Calculated properties

amorphous In-Ga-Zn oxide (In:Ga:Zn = 1:3:6), O atom (bonded to 3 Zn; 2.57 Å from the defect) at interstitial H (charge -1; as a hydroxyl; nearest metals Zn at 2.4 Å, Zn at 2.4 Å, In at 2.6 Å, Zn at 2.7 Å and Zn at 2.7 Å)
functional: DFT (r2SCAN)
remark: such values missed their lab check; a learned potential made the glass; metals trap two of the electrons, and in HSE06 such forms are almost never as stable as charge +1
C_Q(¹⁷O): 3.86 MHz
EFG asymmetry parameter η: 0.71